Calculated properties

[r²SCAN+rVV10] amorphous Si–La–B–Y–O (22.1 at.% Si, 6 at.% La, 5.7 at.% B, 1.8 at.% Y and 64.4 at.% O) (remark: a learned potential made the glass): density = 3.257 g/cm³, Young's modulus = 64.6 GPa, mean coordination of the cations = 4.46, mean bond length = 1.888 Å, formation energy = -3.08 eV/atom
[r²SCAN] amorphous SiC:H (43 at.% Si, 49 at.% C and 8 at.% H, ρ = 2.507 g/cm³) (remark: a learned potential made the glass): static dielectric constant = 10.4
[r²SCAN+rVV10] amorphous Ta–Ti–Bi–O (15.6 at.% Ta, 12.5 at.% Ti, 3.1 at.% Bi and 68.8 at.% O) (remark: a learned potential made the glass): density = 6.600 g/cm³, Young's modulus = 95.5 GPa, mean coordination of the cations = 5.68, mean bond length = 1.998 Å, formation energy = -3.00 eV/atom
[r²SCAN] amorphous GeSbTeSe (atomic ratio Ge:Sb:Te:Se = 10:30:24:36) (remark: a learned potential made the glass): static dielectric constant = 31.2
[r²SCAN with HSE06's shift] amorphous Ti–Nb–Zr–O (18.3 at.% Ti, 10.4 at.% Nb, 2.8 at.% Zr and 68.4 at.% O) (remark: a learned potential made the glass): calculated Tauc gap = 4.13 eV, refractive index at 633 nm = 2.346
[r²SCAN with HSE06's shift] amorphous Sb35Ag15Se50 (remark: a learned potential made the glass; this method failed a lab check: Tauc gap, between like materials): calculated Tauc gap = 0.954 eV
[r²SCAN] amorphous Si94La6 oxide (remark: a learned potential made the glass): static dielectric constant = 4.29
[r²SCAN] amorphous AsTeSe (atomic ratio As:Te:Se = 34:50:16) (remark: a learned potential made the glass): static dielectric constant = 21.4
[r²SCAN] amorphous Si95B5 oxynitride with 5% N (remark: a learned potential made the glass): static dielectric constant = 3.99
[r²SCAN] amorphous CoZrB (atomic ratio Co:Zr:B = 55:12:33) (remark: a learned potential made the glass): density = 7.631 g/cm³, mean coordination = 11.6, mean bond length = 2.430 Å, formation energy = -0.188 eV/atom
[r²SCAN] amorphous Fe39Co31B20Al10 (remark: a learned potential made the glass): density = 7.167 g/cm³, mean coordination = 12.2, mean bond length = 2.458 Å, formation energy = -0.0572 eV/atom
[r²SCAN with HSE06's shift] amorphous As41Se59 (remark: a learned potential made the glass; this method failed a lab check: Tauc gap, between like materials): calculated Tauc gap = 1.54 eV
[r²SCAN with HSE06's shift] amorphous Zr–Hf–La–O (17.3 at.% Zr, 9.4 at.% Hf, 8 at.% La and 65.3 at.% O) (remark: a learned potential made the glass): calculated Tauc gap = 5.27 eV, refractive index at 633 nm = 2.124
[r²SCAN with HSE06's shift] amorphous Zr–La–O–N (34 at.% Zr, 1.8 at.% La, 51.4 at.% O and 12.8 at.% N) (remark: a learned potential made the glass): calculated Tauc gap = 3.70 eV, refractive index at 633 nm = 2.352
[r²SCAN with HSE06's shift] amorphous GeSe₃ (remark: a learned potential made the glass): refractive index at 1550 nm = 2.491
[r²SCAN with HSE06's shift] amorphous Si79Ge21 oxide (remark: a learned potential made the glass): calculated Tauc gap = 5.97 eV, refractive index at 633 nm = 1.503
[r²SCAN with HSE06's shift] amorphous Si–Na–K–O (22.2 at.% Si, 15.6 at.% Na, 6.7 at.% K and 55.6 at.% O) (remark: a learned potential made the glass): calculated Tauc gap = 5.20 eV, refractive index at 633 nm = 1.496
[r²SCAN with HSE06's shift] amorphous Si–B–O–N (27.5 at.% Si, 10.2 at.% B, 46.8 at.% O and 15.6 at.% N) (remark: a learned potential made the glass): calculated Tauc gap = 5.79 eV, refractive index at 633 nm = 1.589
[r²SCAN+rVV10] amorphous Hf61La39 oxynitride with 8% N (remark: a learned potential made the glass): density = 8.047 g/cm³, Young's modulus = 110 GPa, mean coordination of the cations = 6.28, mean bond length = 2.262 Å, formation energy = -3.57 eV/atom
[r²SCAN with HSE06's shift] amorphous La–Ta–Ti–Hf–O (13.2 at.% La, 10.8 at.% Ta, 6.1 at.% Ti, 3.7 at.% Hf and 66.3 at.% O) (remark: a learned potential made the glass): calculated Tauc gap = 4.70 eV, refractive index at 633 nm = 2.096
[r²SCAN] amorphous Si–Al–Ti–O (19.5 at.% Si, 14.5 at.% Al, 1.8 at.% Ti and 64.3 at.% O) (remark: a learned potential made the glass): formation energy = -2.976 eV/atom
[r²SCAN] amorphous Si65Mg35 oxynitride with 30% N (remark: a learned potential made the glass): static dielectric constant = 7.67
[r²SCAN with HSE06's shift] amorphous Ge40Si20Se27Te13 (remark: a learned potential made the glass; this method failed a lab check: Tauc gap, between like materials): calculated Tauc gap = 0.774 eV
[r²SCAN with HSE06's shift] amorphous Pb–Ba–Te–O (23.8 at.% Pb, 19 at.% Ba, 4.8 at.% Te and 52.4 at.% O) (remark: a learned potential made the glass): calculated Tauc gap = 2.70 eV, refractive index at 633 nm = 2.193
[r²SCAN with HSE06's shift] amorphous GeSbSe (atomic ratio Ge:Sb:Se = 14:28:58) (remark: a learned potential made the glass; this method failed a lab check: Tauc gap, between like materials): calculated Tauc gap = 1.38 eV
[r²SCAN with HSE06's shift] amorphous Sb11Si5Se84 (remark: a learned potential made the glass): refractive index at 1550 nm = 2.706
[r²SCAN with HSE06's shift] amorphous Zn–Ge–W–Sn–O (23.1 at.% Zn, 8.2 at.% Ge, 5.5 at.% W, 2.4 at.% Sn and 60.8 at.% O) (remark: a learned potential made the glass): calculated Tauc gap = 3.69 eV, refractive index at 633 nm = 1.939
[r²SCAN with HSE06's shift] amorphous Hf₂₆.₅La₄.₁Ti₃.₄O₆₆ (remark: a learned potential made the glass): calculated Tauc gap = 4.20 eV, refractive index at 633 nm = 2.124
[r²SCAN+rVV10] amorphous Al–Hf–La–O (22.2 at.% Al, 8.8 at.% Hf, 7.3 at.% La and 61.8 at.% O) (remark: a learned potential made the glass): density = 5.439 g/cm³, Young's modulus = 122 GPa, mean coordination of the cations = 5.34, mean bond length = 2.060 Å, formation energy = -3.46 eV/atom
[a learned potential] amorphous Al–Y–Si–Ta–O (14.8 at.% Al, 9.5 at.% Y, 6.7 at.% Si, 5.5 at.% Ta and 63.5 at.% O): density = 4.351 g/cm³, number density = 76.21 atoms/nm³, mean coordination of the cations = 5.088
[r²SCAN+rVV10] amorphous C58B36Si6 at 3.066 g/cm³ (remark: a learned potential made the glass): Young's modulus = 508 GPa, mean coordination = 4.33, mean bond length = 1.656 Å, formation energy = 0.498 eV/atom, pressure = 18 GPa
[r²SCAN with HSE06's shift] amorphous GeAsSbSe (atomic ratio Ge:As:Sb:Se = 10:10:35:45) (remark: a learned potential made the glass; this method failed a lab check: Tauc gap, between like materials): calculated Tauc gap = 0.973 eV